rev-vdW-DF2 gives BOH/Ru(0001) a closest B(ads)–Ru(surf) contact of 2.14 Å, a length of the B–O bond in the adsorbed state of 1.35 Å and a length of the O–H bond in the adsorbed state of 0.97 Å.